{"compound": "hydroxyl-terminated monoclinic HfO2 (-111) (terminal OH: 2.3 nm⁻², bridging OH: 2.3 nm⁻², H2O: 2.3 nm⁻²)", "system": "surface Hf atom (bonded to 6 O, and to S of the adsorbate; 1.9 Å below the adsorbate-free surface's top heavy atom) beside reacted H2S (split into SH (on Hf) and H (on O)), 0.76 nm⁻² coverage", "method": "PBEsol ΔSCF on r2SCAN+rVV10 geometries", "remark": "its lab check passed, but had no case like this; other products may be lower; less sure for a transition metal in a compound", "EB(Hf 4f7/2) − EB(substrate Hf 4f7/2) [eV]": 0.14}